Calculated properties

crystal  space group  method  result
Ac₂H₄Te  R3̄m  r²SCAN shifted to the HSE06 gap  energy at which direct absorption first reaches 1 per micrometre 3.42 eV; calculated offset of the absorption onset above the band gap 0.33 eV; energy at which direct absorption first reaches 10 per micrometre 3.49 eV; α_dir(589 nm) 0.00 per μm; η_max of an ideal 0.5 μm thick solar cell (direct transitions only) 1.4 %
ZnMnGeO₄  Pnma  r²SCAN+U  C44 42.0 GPa; C55 49.0 GPa; C66 35.2 GPa
AgIn₅Ga  C2/c  r²SCAN  bare plasma frequency ωpl 6.07 eV; √⟨v_F²⟩ 9.41 ×10⁵ m/s; product of resistivity and mean free path 13.3 ×10⁻¹⁶ Ω m²; ħω_p,min 5.85 eV; maximum Drude plasma frequency 6.42 eV; ρλ along the most favorable axis 12.2 ×10⁻¹⁶ Ω m²
Cs₂LiBi  Cmcm  r²SCAN+rVV10  electron effective mass m* 0.20 mₑ
YNi₆Si₄  P6̄m2  r²SCAN  ⟨q_Bader⟩(Y) 1.71 e; ⟨q_Bader⟩(Ni) -0.39 e; ⟨q_Bader⟩(Si) 0.16 e
Mg6In2Ga  P-62m  r²SCAN  ε1 at 633 nm -28; dielectric loss factor ε″ at 633 nm wavelength 46
KInSiF6  P312  r²SCAN  electron effective mass m* 0.82 mₑ
LiBa2AgH6  Fm-3m  HSE  calculated direct gap Eg^dir 2.06 eV; calculated band gap with SOC 2.06 eV
Sr₂ZnIn₂  C2/m  r²SCAN  hyperbolic bandwidth 0.00 eV; absorptive part ε2 of the interband dielectric function averaged from 800 to 2500 nm 25
Y₁₆Mg₃Pd₄Al  R3m  r²SCAN  bare plasma frequency ωpl 1.22 eV; √⟨v_F²⟩ 1.32 ×10⁵ m/s; product of resistivity and mean free path 49.2 ×10⁻¹⁶ Ω m²; ħω_p,min 1.17 eV; maximum Drude plasma frequency 1.25 eV; ρλ along the most favorable axis 47.4 ×10⁻¹⁶ Ω m²
C₇H₅Cl₃O  P2₁/c  HSE  calculated electronic band gap 4.95 eV
LiAgPdBr₆  P3̄1c  r²SCAN+rVV10  Ag 4d PDOS per atom integrated over occupied states 9.8; silver 4d band centre (filled states only, valence band top at zero) -2.71 eV; Pd 4d PDOS per atom integrated over occupied states 8.6; palladium 4d band centre (filled states only, valence band top at zero) -3.69 eV; Br 4p PDOS per atom integrated over occupied states 5.4; bromine 4p band centre (filled states only, valence band top at zero) -2.14 eV